Calculated properties

We ran PBEsol on TiAg₂BaSe₄ (I222, #23) ((010) biaxial strain, ε_∥ = -3%, ε_⊥ = 0) and found that its average distance from each atom to its closest neighbor is 2.531 Å, its shortest bond length from Se to its first coordination sphere is 2.384 Å and its longest Se bond length in the first coordination shell is 2.515 Å.
We ran SCAN on B₂AlP₃ (P3m1, #156) (remark: doubtful: the gap is so narrow that the bands may be crossed or inverted) and found that its computed E_g^dir is 1.063 eV.
When WTaGe₂Si₂ (Amm2, #38) is calculated with r2SCAN, the average DOS within approximately ±0.2 eV of the Fermi level is 0.232 states/eV per atom.
We ran GFN1-xTB (tight binding) on Ga7PAs5Sb (R3m) (remark: without LO-TO splitting) and found that its top zone-centre optical mode is 316 cm⁻¹.